Simulation summary

[DFT-r2SCAN] amorphous phase of InGaZnO4 (270 K/ps quench), Zn atom (bonded to 4 O; 3.01 Å from the defect) at an O vacancy with one H 4.0 Å away (charge +1; as H on metal; the missing O was bonded to 1 In and 2 Zn; the metals nearest to the vacant site are Zn at 1.8 Å, In at 2.2 Å, Zn at 2.3 Å, In at 2.8 Å and Ga at 3.1 Å) (remark: such values missed their lab check; a learned potential made the glass; includes a lasting rearrangement of the glass): C_Q(⁶⁷Zn) = 22.9 MHz, electric field gradient asymmetry parameter = 0.14
[r2SCAN+rVV10 on r2SCAN geometries] Mo atom inserted into amorphous Hf2Si2O5N2, +5 charge state, Fermi level at the middle of the gap, averaged over supercells using the most stable site in each (remark: not checked against measurements; a learned potential made the glass): E_sol (ref. bulk Mo) = 4.85 eV, insertion energy relative to an isolated Mo atom = -1.13 eV
[harmonic transition-state theory on optB88-vdW//rev-vdW-DF2] elementary step (CH3)2NNH2* → CH3N(CH2)NH2* + H* on CO-covered Ir(111) with 7.8 preadsorbed CO per nm², A = 1.03 nm² (remark: the same calculation in rev-vdW-DF2 missed its lab check on clean surfaces' barriers; the layer rearranges into a higher form than its reference, and a lower one may exist; may be too fast, as any rise to the separated fragments isn't counted): log10 of the rate constant of the forward reaction in s⁻¹ at 200 °C = 1.0, log10 of the rate constant of the forward reaction in s⁻¹ at 300 °C = 3.1, log10 of the rate constant of the forward reaction in s⁻¹ at 400 °C = 4.5
[DFT-HSE06] an O vacancy near the interface of orthorhombic HfO2(100) on amorphous SiO2, 3.0 Å into the orthorhombic HfO2 from interface 2, at a site bonded to 4 Hf (remark: one site in one model; the defect moves or rebonds away from this site): total spin magnetic moment (q = +2) = 0.00 Bohr magnetons, R_min(Hf-Hf) across the vacancy (charge +2) = 3.38 angstrom
[r2SCAN+rVV10//rev-vdW-DF2] RuCl2(CO)3* → RuCl2(CO)2* + CO* on Ru(0001) precovered with 13.8 Al atoms/nm², A = 1.02 nm² (remark: the same calculation in rev-vdW-DF2 missed its lab check on clean surfaces' barriers; the surface itself rearranges; only an estimate, as no saddle converged): transition-state energy relative to the gas-phase reactant = -2.56 eV, transition-state energy relative to that on the clean surface, both referenced to the gas phase = 2.66 eV
[r2SCAN molecular dynamics] aluminum (110) (clean starting surface, added chlorine coverage 4.4 nm⁻²), recoil ejection of AlCl from the surface, kick along the outward normal to the group fragment of 1 Al and 1 Cl as a whole with ligands that it shared with its neighbours, which has 7 Al-Al, 1 Al-Cl and 1 Cl-Al bonds to the surface and whose Al lies 2.12 Å below the highest atom, 0.90 nm² cell at 0 K, one trajectory after a recoil of 3.208 eV: force pulling the fragment of 1 Al and 1 Cl back (at 186.82 fs) = 0.43 eV/Å, force pulling the fragment of 1 Al and 1 Cl back (at 241.36 fs) = 0.16 eV/Å
[DFT-r2SCAN] cubic BAs (F-43m), C on As's site next to C on As's site, charge 0 (remark: such values missed their lab check; one k-point can split like atoms by about 0.3 eV): initial-state As 3d BE shift vs. the perfect crystal (avg. of 2 atoms, 2.7 Å from defect center) = -0.23 eV, initial-state As 3d BE shift vs. the perfect crystal (avg. of 2 atoms, 4.3 Å from defect center) = 0.04 eV, initial-state As 3d BE shift vs. the perfect crystal (avg. of 2 atoms, 4.5 Å from defect center) = -0.22 eV, initial-state As 3d core-level binding energy shift relative to the pristine crystal for an atom 4.9 Å from the defect center = 0.04 eV
[RPBE//rev-vdW-DF2] CH2N(a) → CH2(a) + N(a) on Ti5Si3(0001)-Si/Ti (remark: the program warned about an electronic state): activation barrier relative to the adsorbed reactant = 1.18 eV
[RPBE//rev-vdW-DF2] CH3 adsorbed on Al/Sc-terminated Al3Sc(111) precovered with 2.5 acac per nm², 2.03 nm² cell, acac: acetylacetonate (remark: the same calculation in rev-vdW-DF2 missed its lab check on clean surfaces): Ead (negative = bound) = -1.32 eV
[r2SCAN+rVV10//rev-vdW-DF2] SiH2Cl2* → SiHCl2* + H* step on Ni/Si-terminated NiSi(111) carrying 0.6 preadsorbed 1,4-diisopropyl-1,4-diazabutadiene (iPr-dad) ligands per nm², 1.54 nm² cell, iPr-dad: 1,4-diisopropyl-1,4-diazabutadiene (remark: the same calculation in rev-vdW-DF2 missed its lab check on clean surfaces' barriers; the clean surface's cell may differ in width; it binds differently on the clean surface): transition-state energy relative to that on the clean surface, both referenced to the gas phase = 0.11 eV
[HSE06 on r2SCAN geometries] amorphous InZnO_x (In/Zn = 1/5), O atom (bonded to 3 In and 1 Zn; to 2 In and 2 Zn without the defect; 3.80 Å from the defect) at interstitial H (charge -1; as a hydroxyl; nearest metals Zn at 2.3 Å, Zn at 2.3 Å, Zn at 2.6 Å, In at 2.6 Å and In at 2.6 Å) (remark: such values missed their lab check; a learned potential made the glass; metals trap two of the electrons, and in HSE06 such forms are almost never as stable as charge +1): nuclear quadrupole coupling constant C_Q of ¹⁷O = 1.84 MHz
[PBE0-D3(BJ)//ωB97X-D3(BJ)] gas-phase formation of RuH2(O)F2 and AlH2F from RuH(O)F3 and AlH3 via ligand exchange (remark: not checked against measurements; a species has a lower, rearranged form): heat of reaction ΔH at 298 K = -220.9 kJ mol⁻¹